## Ba3Zr2SnO9 in Cmmm, #65
SevenNet-l3i5 (machine-learned potential) results
remark: without LO-TO splitting
top optical phonon: 730 cm⁻¹